First-principles data

Within PBEsol, CdIn2GeO6 in #187 (remark: doubtful: it includes the strain energy of another functional's geometry) is found to have a formation energy of -1.36 eV atom⁻¹. Within r2SCAN, MoRu2Ir2Al4 in #156 (+3% strain applied along the [0001] axis) is found to have an average volume per atom of 16.9 Å³ per atom. Y2RhZn in #123 was studied in MACE-MPA-0 (machine-learned potential), where its G_Hill equals 33.99 GPa, its Hill-averaged Young's modulus equals 89.25 GPa, its elastic stiffness c11 equals 125.5 GPa, its elastic stiffness c12 equals 62.00 GPa, its elastic stiffness c13 equals 57.93 GPa and its elastic stiffness c33 equals 110.6 GPa. Co2OTe in P21/m was studied in PBE, where its cell parameter a equals 5.707 angstrom, its lattice parameter b equals 3.413 angstrom, its lattice constant c equals 6.009 angstrom, its crystal density equals 7.779 g/cm^3, its mean distance to the closest neighbouring atom equals 2.201 angstrom and its cell angle beta (conventional cell) equals 107.5 deg. TaHfC2 in #164 was studied in PBE, where its crystal density equals 12.70 g/cm^3, its mean distance to the closest neighbouring atom equals 2.306 angstrom, its cell parameter a equals 3.205 angstrom, its lattice constant c equals 5.635 angstrom and its mean distance between the hafnium site and the 6 closest atoms equals 2.366 angstrom. Experimentally, Ta0.5Hf0.5C (alloy, rock salt, Fm-3m) has a density of 13.6 g/cm³ (X-ray diffraction). Within PBE, a 2D sheet of MoSe2 (molybdenum diselenide) (uniaxial strain ε_xx = -0.5%, x ∥ shortest lattice vector) is found to have an ionisation energy of 5.32 eV. RhCo in P-6m2 was studied in MACE-MPA-0 (machine-learned potential), where its G_Hill equals 116.7 GPa, its Hill-averaged Young's modulus equals 298.7 GPa, its elastic stiffness c11 equals 406.7 GPa, its elastic stiffness c12 equals 157.3 GPa, its elastic stiffness c13 equals 125.9 GPa and its elastic stiffness c33 equals 406.1 GPa. Within LDA, Co2NiSi6 in #71 (pressurized to 20 GPa) is found to have a computed band gap of 0.00 eV. HfPtPd2Ge2 in P2/m was studied in AM05, where its density of states N(E) averaged over approximately E_F ± 0.4 eV equals 0.562 states/eV per atom. Cd6Se5Te in #8 was studied in MACE-MPA-0 (machine-learned potential), where its bulk elastic modulus equals 38 GPa. Sn3Ge4Si3 in #8 ((11-20) plane strained biaxially by +2%) was studied in revTPSS, where its energy relative to the unstrained structure equals 7.891 meV/atom and its half-trace of the in-plane stress tensor (compression negative) equals 2.257 GPa. TaZrGe2 in #65 (pressurized to 5 GPa) was studied in MACE-MPA-0 (machine-learned potential), where its average volume per atom equals 17.3 Å³ per atom. La3Ga2Al2Cl in #8 (+1.6% strain applied along the [010] axis) was studied in MACE-MPA-0 (machine-learned potential), where its average volume per atom equals 25.0 Å³ per atom. YGa5N6 in #164 was studied in PET-OMAD-S (machine-learned potential), where its lowest Γ-point phonon frequency excluding acoustic modes (imaginary reported as negative) equals 67.29 1/cm. Within PBE, Zr3Ti4N7 in Immm (-3% biaxial strain in the (100) plane) is found to have a density of states N(E) averaged over approximately E_F ± 0.4 eV of 0.381 states/eV per atom, an energy relative to the unstrained structure of 35.31 meV/atom and a half-trace of the in-plane stress tensor (compression negative) of -18.09 GPa. HPbOCl in #62 was studied in GLLB-SC (remark: doubtful), where its reciprocal of the direction-averaged inverse hole effective mass equals 1.692 m₀. NiCuAl2 in Cm (on the lattice of AgCuAl2) was studied in WC, where its computed band gap equals 0.00 eV. Within PET-OMat-S (machine-learned potential), SiGe in #194 is found to have an average volume per atom of 18.4 Å³ per atom. NaBaSnBiO6 in #216 was studied in LDA (remark: doubtful), where its density of states N(E) averaged over approximately E_F ± 0.2 eV equals 0.178 states/eV per atom. CoRhNiAl3 in #99 (at the lattice parameters of IrRhNiAl3) was studied in r2SCAN, where its total magnetic moment per atom equals 0.15 Bohr magnetons per atom. CuSnF6 in #148 (-1% strain applied along the [0001] axis) was studied in PBE, where its computed band gap equals 0.00 eV. Within PBE+U, MgGeSi2O6 in #146 is found to have a computed band gap of 3.59 eV. GeSi4C5 in #8 (+1.5% strain applied along the [010] axis) was studied in PBE, where its cell parameter a equals 10.37 angstrom, its lattice parameter b equals 3.176 angstrom, its lattice constant c equals 7.655 angstrom, its crystal density equals 3.720 g/cm^3, its mean distance to the closest neighbouring atom equals 1.903 angstrom and its shortest Si–neighbor distance in the first coordination shell equals 1.886 angstrom. Within AM05, B4As3Sb in #8 ((001) plane strained biaxially by -1%) is found to have an average volume per atom of 14.7 Å³ per atom. Within PBE, Mo3ZnN in #221 is found to have an average volume per atom of 13.8 Å³ per atom. KFeSe2 in C2/c (+0.75% biaxial strain in the (001) plane) was studied in SevenNet-0 (machine-learned potential), where its energy relative to the unstrained structure equals 0.217 meV/atom and its half-trace of the in-plane stress tensor (compression negative) equals 0.158 GPa. Co4GeSn in #187 was studied in MACE-MPA-0 (machine-learned potential), where its lowest Γ-point phonon frequency excluding acoustic modes (imaginary reported as negative) equals -89.05 1/cm. InCu7O4 in C2/m was studied in r2SCAN, where its reciprocal of the direction-averaged inverse hole effective mass equals 1.504 m₀. SbVTe4 in #187 was studied in LDA (remark: doubtful: it includes the strain energy of another functional's geometry), where its formation energy equals -0.05 eV atom⁻¹. Cs2MnSnTe4 in Fddd was studied in PBE, where its electron effective mass equals 0.35 m₀. PtPdSi2 in Pmn21 was studied in r2SCAN (remark: doubtful: it includes the strain energy of another functional's geometry), where its formation energy equals -0.61 eV atom⁻¹. SnPb2S3 in #71 ((001) plane strained biaxially by +3%) was studied in PBEsol, where its longest Pb bond length in the first coordination shell equals 3.013 angstrom and its strain perpendicular to the (001) plane equals -2.197 %.